Q: What does HSE12s give for a (110) slab of cubic TiIrPdCu (F-43m, no. 216) (10.7 Å film)?
A: The theoretical band gap is 0.0 eV.

Q: What does r²SCAN give for Si substituting for Sb (site 1 of 2) in CsRbCd2Sb2 (P4mm) (1 in 8)?
A: The substitution energy is 1.9 eV.

Task: estimate the r²SCAN result for the W_Re defect (11-fold site) in triclinic Re3P4 (P-1, no. 2) (1 in 15).
Answer: lattice constant a 3.047 Å, lattice constant b 6.040 Å, lattice constant c 6.281 Å, mean distance from the doped site to its 11 nearest neighbours 2.679 Å and change in volume per atom 0.412 %

Q: What does LDA give for the (001) surface of Ag3Al (C2/c) (9.4 Å film)?
A: The theoretical band gap is 0.0 eV.

Q: What does PBEsol give for a (100) slab of monoclinic Ag2InGaSe2Te2 (C2, no. 5) (15.6 Å film)?
A: The electron affinity is 5.2 eV.

Q: What does BEEF-vdW give for tetragonal Ca2Ag2CoO2S2 (I4/mmm, no. 139) (remark: doubtful: the average over energy may be far from the value at the Fermi level itself, and can even change the other way)?
A: The density of states within about 0.4 eV of the Fermi level is 0.400 states/eV per atom.

Q: What does r²SCAN give for orthorhombic BaAu2SnS4 (I222, no. 23)?
A: The mean electron effective mass is 0.41 electron masses.

Q: What does r²SCAN give for rhombohedral RbTlI2 (R3m, no. 160)?
A: The volume is 47 Å³ per atom.